We ran PBEsol on the band of the bend of OH bonded to Si (the 2nd highest in wavenumber of 3 such; one mode per cell) at the reacting site before the step O-H* + SiH3(NiPr2) → O-SiH3* + HNiPr2 on amorphous SiO2 with 4.1 OH/nm² (cell area 1.5 nm²) (remark: not checked against measurements; one small patch, and a learned potential made the glass; rough, from few k-points) and found that its per-cell infrared absorption intensity summed over x and y in the surface plane is 25 km/mol. We ran rev-vdW-DF2 on the band of the rock of CH3 bonded to Si (mixed with the wag of SiH2 bonded to C and Si; the higher in wavenumber of 2 such; 2 modes per cell) at the reacting site after the step SiH3CH3(g) → SiH2CH3* + H* (at two bonded surface atoms (bare Si and bare Si)) on H/Si(110) (H-capped everywhere but the reacting site) (cell area 1.3 nm²) (remark: not checked against measurements; the product may have lower forms) and found that its IR intensity per cell with the field normal to the surface is 94 km/mol.